Simulation summary

[r²SCAN+rVV10] CsNaTiO3 [Cmcm]: shear modulus of elasticity = 29 GPa, Young's modulus E = 77 GPa